crystal  case  method  remark  result
gallium zinc oxide (amorphous, 1 Ga per 1 Zn)  O atom (bonded to 2 Ga and 1 Zn at 1.82 to 1.94 Å) (the lower in coupling of 2 such), no defects, quench #7  LAK on r2SCAN geometries  such values missed their lab check; a learned potential made the glass  oxygen-17 quadrupolar coupling C_Q 3.76 MHz
a-InGaZnO (In:Ga:Zn = 1:3:6)  O atom (bonded to 1 In, 2 Ga and 1 Zn; 3.62 Å from the defect) at interstitial H (charge +1; as a hydroxyl; nearest metals Zn at 2.4 Å, Zn at 2.4 Å, Zn at 2.5 Å, In at 2.8 Å and Ga at 2.8 Å)  r2SCAN  such values missed their lab check; a learned potential made the glass; includes a lasting rearrangement of the glass  oxygen-17 quadrupolar coupling C_Q 1.78 MHz; EFG asymmetry parameter η 0.80
gallium zinc oxide (amorphous, 1 Ga per 5 Zn)  O atom (bonded to 1 Ga and 2 Zn; 1.74 Å from the defect) at interstitial H (charge -1; as a hydroxyl; nearest metals Zn at 2.3 Å, Zn at 2.3 Å, Zn at 2.4 Å, Zn at 2.6 Å and Zn at 2.9 Å)  HSE06 on r2SCAN geometries  such values missed their lab check; a learned potential made the glass; it may ionize in a larger cell; metals trap two of the electrons, and in HSE06 such forms are almost never as stable as charge +1; includes a lasting rearrangement of the glass  oxygen-17 quadrupolar coupling C_Q 4.37 MHz
indium gallium oxide (amorphous, 1 In per 5 Ga)  O atom (bonded to 1 In and 2 Ga; 3.99 Å from the defect) at an O vacancy (charge +2; the missing O was bonded to 3 Ga; nearest metals Ga at 1.8 Å, Ga at 1.9 Å, Ga at 3.3 Å, Ga at 3.5 Å and Ga at 3.6 Å)  LAK on r2SCAN geometries  such values missed their lab check; a learned potential made the glass; includes a lasting rearrangement of the glass  oxygen-17 quadrupolar coupling C_Q 5.12 MHz
indium gallium oxide (amorphous, 1 In per 2 Ga)  O atom (bonded to 2 In and 1 Ga; 2.36 Å from the defect) at an O vacancy (charge +2; the missing O was bonded to 2 In and 1 Ga; nearest metals Ga at 2.0 Å, In at 2.1 Å, In at 2.5 Å, In at 3.0 Å and In at 3.2 Å)  r2SCAN  such values missed their lab check; a learned potential made the glass  oxygen-17 quadrupolar coupling C_Q 5.74 MHz; EFG asymmetry parameter η 0.25
indium gallium oxide (amorphous, 1 In per 1 Ga)  O atom (of a hydroxyl; neighbours Ga at 1.88 Å (which has 4 O), In at 2.12 Å (6 O); H at 0.994 Å; 0.99 Å from the defect) at interstitial H (charge +1; as a hydroxyl; nearest metals Ga at 2.5 Å, In at 2.7 Å, In at 2.7 Å, Ga at 2.8 Å and In at 3.1 Å)  LAK on r2SCAN geometries  such values missed their lab check; a learned potential made the glass  oxygen-17 quadrupolar coupling C_Q 5.81 MHz; EFG asymmetry parameter η 0.87
a-InGaZnO (In:Ga:Zn = 4:1:1)  O atom (bonded to 1 In, 1 Ga and 1 Zn; 3.24 Å from the defect) at an O vacancy with one H 3.2 Å away (charge -1; as H on metal; the missing O was bonded to 2 In, 1 Ga and 1 Zn; the metals nearest to the vacant site are Ga at 1.5 Å, In at 1.9 Å, In at 2.1 Å, Ga at 3.7 Å and In at 3.8 Å)  LAK on r2SCAN geometries  such values missed their lab check; a learned potential made the glass; it may ionize in a larger cell; metals trap two of the electrons, and in HSE06 such forms are almost never as stable as charge +1; includes a lasting rearrangement of the glass  oxygen-17 quadrupolar coupling C_Q 5.18 MHz
amorphous In-Ga-Zn oxide (In:Ga:Zn = 5:1:6)  O atom (of a hydroxyl; neighbours In at 2.18 Å (which has 5 O), In at 2.26 Å (6 O), In at 2.26 Å (6 O); H at 1.032 Å; 1.03 Å from the defect) at interstitial H (charge +1; as a hydroxyl; nearest metals In at 2.4 Å, Zn at 2.5 Å, In at 2.6 Å, In at 2.7 Å and In at 3.0 Å)  HSE06 on r2SCAN geometries  such values missed their lab check; a learned potential made the glass  oxygen-17 quadrupolar coupling C_Q 4.45 MHz; EFG asymmetry parameter η 0.40
a-InGaZnO (In:Ga:Zn = 5:1:3)  O atom (bonded to 4 In and 1 Zn; 3.44 Å from the defect) at two interstitial H from a split H2 (charge 0; as one H on metal and a hydroxyl; the metals nearest to either H are Zn at 1.7 Å, Zn at 2.0 Å, In at 2.5 Å, In at 2.6 Å and In at 2.6 Å)  HSE06 on r2SCAN geometries  such values missed their lab check; a learned potential made the glass  oxygen-17 quadrupolar coupling C_Q 3.40 MHz
a-InGaZnO (In:Ga:Zn = 1:4:1)  O atom (bonded to 3 Ga; 3.46 Å from the defect) at an O vacancy holding one H (charge +1; as H on metal; the missing O was bonded to 2 Ga and 1 Zn; nearest metals Ga at 1.7 Å, Ga at 2.2 Å, Zn at 2.7 Å, Ga at 2.9 Å and Ga at 3.5 Å)  r2SCAN  such values missed their lab check; a learned potential made the glass  oxygen-17 quadrupolar coupling C_Q 6.07 MHz; EFG asymmetry parameter η 0.29
gallium zinc oxide (amorphous, 1 Ga per 2 Zn)  O atom (bonded to 1 Ga and 3 Zn; 3.23 Å from the defect) at an O vacancy (charge 0; the missing O was bonded to 2 Ga and 1 Zn; nearest metals Zn at 1.5 Å, Ga at 1.9 Å, Ga at 2.4 Å, Zn at 3.2 Å and Zn at 3.4 Å)  r2SCAN  such values missed their lab check; a learned potential made the glass  oxygen-17 quadrupolar coupling C_Q -2.03 MHz; EFG asymmetry parameter η 0.51
amorphous In-Ga-Zn oxide (In:Ga:Zn = 1:3:2)  O atom (bonded to 1 Ga and 2 Zn; to 1 Ga and 3 Zn without the defect; 2.16 Å from the defect) at interstitial H (charge -1; as a hydroxyl; nearest metals Zn at 2.4 Å, Zn at 2.4 Å, Zn at 2.4 Å, Ga at 2.6 Å and In at 2.7 Å)  r2SCAN  such values missed their lab check; a learned potential made the glass; metals trap two of the electrons, and in HSE06 such forms are almost never as stable as charge +1; includes a lasting rearrangement of the glass  oxygen-17 quadrupolar coupling C_Q 4.37 MHz; EFG asymmetry parameter η 0.73
indium zinc oxide (amorphous, 2 In per 1 Zn)  O atom (bonded to 4 In at 2.09 to 2.35 Å) (the lower in coupling of 2 such), no defects, quench #7  LAK on r2SCAN geometries  such values missed their lab check; a learned potential made the glass  oxygen-17 quadrupolar coupling C_Q -2.25 MHz
indium gallium oxide (amorphous, 2 In per 1 Ga)  O atom (bonded to 2 In and 2 Ga at 1.85 to 2.29 Å), no defects, quench #4  r2SCAN with semicore states  such values missed their lab check; a learned potential made the glass  oxygen-17 quadrupolar coupling C_Q -2.45 MHz
a-InGaZnO (In:Ga:Zn = 2:1:3)  O atom (bonded to 3 In and 1 Zn; 2.98 Å from the defect) at an O vacancy holding one H (charge -1; as H on metal; the missing O was bonded to 3 In and 1 Zn; nearest metals In at 2.0 Å, Zn at 2.4 Å, In at 2.4 Å, In at 2.5 Å and Zn at 2.9 Å)  HSE06 on r2SCAN geometries  such values missed their lab check; a learned potential made the glass; metals trap two of the electrons, and in HSE06 such forms are almost never as stable as charge +1; includes a lasting rearrangement of the glass  oxygen-17 quadrupolar coupling C_Q 1.68 MHz
amorphous In-Ga oxide (In:Ga = 3:1)  O atom (bonded to 1 In and 3 Ga at 1.89 to 2.16 Å), defect-free, quenched sample 5  LAK on r2SCAN geometries  such values missed their lab check; a learned potential made the glass  oxygen-17 quadrupolar coupling C_Q 2.23 MHz
amorphous In-Ga-Zn oxide (In:Ga:Zn = 2:1:2)  O atom (bonded to 1 In and 2 Ga; 3.64 Å from the defect) at interstitial H (charge +1; as a hydroxyl; nearest metals In at 2.6 Å, Zn at 2.7 Å, In at 2.7 Å, Ga at 2.7 Å and In at 3.0 Å)  HSE06 on r2SCAN geometries  such values missed their lab check; a learned potential made the glass  oxygen-17 quadrupolar coupling C_Q 5.42 MHz
melt-quenched amorphous InGaZnO<sub>4</sub> (quench rate 3 K/ps)  O atom (bonded to 3 In and 1 Zn; 3.27 Å from the defect) at an O vacancy holding one H (charge -1; as H on metal; the missing O was bonded to 1 In, 1 Ga and 1 Zn; nearest metals Zn at 1.7 Å, In at 2.0 Å, Ga at 2.6 Å, Ga at 3.4 Å and Ga at 3.6 Å)  r2SCAN  such values missed their lab check; a learned potential made the glass; metals trap two of the electrons, and in HSE06 such forms are almost never as stable as charge +1  oxygen-17 quadrupolar coupling C_Q 2.42 MHz; EFG asymmetry parameter η 0.39
a-InGaZnO (In:Ga:Zn = 2:1:1)  O atom (bonded to 3 In and 1 Ga; 3.21 Å from the defect) at an O vacancy (charge 0; the missing O was bonded to 3 In and 1 Zn; nearest metals In at 1.8 Å, Zn at 2.1 Å, In at 2.3 Å, In at 2.3 Å and Ga at 3.3 Å)  r2SCAN  such values missed their lab check; a learned potential made the glass; the sign means little, as η is near 1  oxygen-17 quadrupolar coupling C_Q 1.45 MHz; EFG asymmetry parameter η 1
gallium zinc oxide (amorphous, 5 Ga per 1 Zn)  O atom (bonded to 3 Ga and 1 Zn; 3.04 Å from the defect) at an O vacancy holding one H (charge -1; as H on metal; the missing O was bonded to 3 Ga and 1 Zn; nearest metals Ga at 1.6 Å, Ga at 1.7 Å, Ga at 2.3 Å, Zn at 2.6 Å and Ga at 3.4 Å)  r2SCAN  such values missed their lab check; a learned potential made the glass; metals trap two of the electrons  oxygen-17 quadrupolar coupling C_Q 2.57 MHz; EFG asymmetry parameter η 0.06
a-InGaZnO (In:Ga:Zn = 3:1:1)  O atom (bonded to 2 In and 1 Ga; 3.01 Å from the defect) at an O vacancy holding one H (charge +1; as H on metal; the missing O was bonded to 2 In and 2 Zn; nearest metals Zn at 1.9 Å, Zn at 1.9 Å, In at 2.1 Å, In at 2.5 Å and Zn at 3.7 Å)  HSE06 on r2SCAN geometries  such values missed their lab check; a learned potential made the glass  oxygen-17 quadrupolar coupling C_Q 5.24 MHz
a-InGaZnO (In:Ga:Zn = 2:3:1)  O atom (bonded to 1 In, 2 Ga and 1 Zn; 3.07 Å from the defect) at an O vacancy holding two H (charge +2; as one H on metal and a hydroxyl; the missing O was bonded to 1 In and 2 Ga; nearest metals Ga at 1.9 Å, In at 1.9 Å, Ga at 3.1 Å, Ga at 3.2 Å and Ga at 3.6 Å)  r2SCAN  such values missed their lab check; a learned potential made the glass; includes a lasting rearrangement of the glass  oxygen-17 quadrupolar coupling C_Q 3.68 MHz; EFG asymmetry parameter η 0.28
amorphous In-Zn oxide (In:Zn = 1:2)  O atom (bonded to 2 In and 2 Zn; to 2 In and 3 Zn without the defect; 3.41 Å from the defect) at an O vacancy holding two H (charge 0; as two H on metals; the missing O was bonded to 2 In and 2 Zn; nearest metals In at 2.1 Å, Zn at 2.2 Å, Zn at 2.4 Å, In at 2.8 Å and Zn at 3.0 Å)  LAK on r2SCAN geometries  such values missed their lab check; a learned potential made the glass; includes a lasting rearrangement of the glass  oxygen-17 quadrupolar coupling C_Q 1.64 MHz
indium zinc oxide (amorphous, 1 In per 3 Zn)  O atom (bonded to 1 In and 3 Zn; 3.15 Å from the defect) at an O vacancy holding one H (charge +1; as H on metal; the missing O was bonded to 4 Zn; nearest metals Zn at 1.9 Å, Zn at 2.0 Å, Zn at 2.0 Å, Zn at 3.0 Å and Zn at 3.5 Å)  r2SCAN  such values missed their lab check; a learned potential made the glass  oxygen-17 quadrupolar coupling C_Q 2.09 MHz; EFG asymmetry parameter η 0.55
a-InGaZnO (In:Ga:Zn = 3:1:2)  O atom (bonded to 2 In and 1 Ga; 2.97 Å from the defect) at interstitial H (charge -1; as H on metal; nearest metals Zn at 1.7 Å, In at 1.9 Å, In at 2.2 Å, In at 2.8 Å and In at 3.2 Å)  HSE06 on r2SCAN geometries  such values missed their lab check; a learned potential made the glass; usually not the lowest form at this charge  oxygen-17 quadrupolar coupling C_Q 4.27 MHz
indium zinc oxide (amorphous, 1 In per 5 Zn)  O atom (neighbours Zn at 1.95 Å (which has 4 O), Zn at 2.02 Å (5 O), Zn at 2.06 Å (5 O), In at 2.29 Å (4 O); 2.26 Å from the defect) at an O vacancy with one H 4.0 Å away (charge -1; as H on metal; the missing O was bonded to 4 Zn; the metals nearest to the vacant site are In at 1.9 Å, Zn at 2.0 Å, Zn at 2.0 Å, Zn at 2.0 Å and In at 3.2 Å)  r2SCAN  such values missed their lab check; a learned potential made the glass; it may ionize in a larger cell; metals trap two of the electrons, and in HSE06 such forms are almost never as stable as charge +1  oxygen-17 quadrupolar coupling C_Q 3.36 MHz; EFG asymmetry parameter η 0.22
gallium zinc oxide (amorphous, 2 Ga per 1 Zn)  O atom (bonded to 3 Ga; 3.78 Å from the defect) at interstitial H (charge +1; as a hydroxyl; nearest metals Ga at 2.4 Å, Zn at 2.5 Å, Ga at 2.6 Å, Ga at 3.0 Å and Ga at 3.1 Å)  HSE06 on r2SCAN geometries  such values missed their lab check; a learned potential made the glass  oxygen-17 quadrupolar coupling C_Q 5.72 MHz
a-InGaZnO (In:Ga:Zn = 1:2:1)  O atom (bonded to 3 Ga; 2.77 Å from the defect) at an O vacancy (charge 0; the missing O was bonded to 2 Ga and 1 Zn; nearest metals Ga at 1.6 Å, Ga at 1.9 Å, Zn at 2.6 Å, Ga at 3.0 Å and Ga at 3.1 Å)  HSE06 on r2SCAN geometries  such values missed their lab check; a learned potential made the glass  oxygen-17 quadrupolar coupling C_Q 6.34 MHz
a-InGaZnO (In:Ga:Zn = 3:2:1)  O atom (bonded to 1 In and 2 Ga; 3.12 Å from the defect) at interstitial H (charge +1; as a hydroxyl; nearest metals Ga at 2.5 Å, In at 2.7 Å, Zn at 2.8 Å, Ga at 3.1 Å and In at 3.1 Å)  HSE06 on r2SCAN geometries  such values missed their lab check; a learned potential made the glass; includes a lasting rearrangement of the glass  oxygen-17 quadrupolar coupling C_Q 4.01 MHz
amorphous In-Zn oxide (In:Zn = 5:1)  O atom (neighbours In at 2.08 Å (which has 5 O), In at 2.12 Å (5 O), In at 2.21 Å (6 O), Zn at 2.25 Å (5 O); 3.72 Å from the defect) at an O vacancy holding two H (charge 0; as two H on metals; the missing O was bonded to 3 In; nearest metals In at 1.8 Å, In at 2.3 Å, In at 2.4 Å, In at 3.1 Å and In at 3.3 Å)  LAK on r2SCAN geometries  such values missed their lab check; a learned potential made the glass  oxygen-17 quadrupolar coupling C_Q 4.09 MHz; EFG asymmetry parameter η 0.40
indium zinc oxide (amorphous, 1 In per 1 Zn)  O atom (bonded to 2 In and 2 Zn at 1.92 to 2.27 Å) (the lower in coupling of 2 such), no defects, quench #7  r2SCAN with semicore states  such values missed their lab check; a learned potential made the glass  oxygen-17 quadrupolar coupling C_Q 1.83 MHz
am-Ga<sub>2</sub>O<sub>3</sub>  O atom (bonded to 3 Ga; 3.37 Å from the defect) at an O vacancy holding one H (charge -1; as H on metal; the missing O was bonded to 3 Ga; nearest metals Ga at 1.7 Å, Ga at 1.7 Å, Ga at 2.0 Å, Ga at 3.3 Å and Ga at 3.3 Å)  HSE06 on r2SCAN geometries  such values missed their lab check; a learned potential made the glass; metals trap two of the electrons  oxygen-17 quadrupolar coupling C_Q 6.20 MHz